Task: estimate the HSE06 hybrid DFT result for hydrogen interstitial defect in amorphous In-Hf-Zn oxide of metal composition In:Hf:Zn = 3:1:2 (E<sub>F</sub> at CBM, ½H<sub>2</sub> as reference state, 145-atom structure no. 5) (remark: a learned potential made the glass; not checked against measurements).
Answer: defect formation energy at the lowest-energy site, q = +1 -0.73 eV and formation energy E<sub>f</sub> at the most favorable site for charge -1, with the -1 state restricted to the hydride 0.52 eV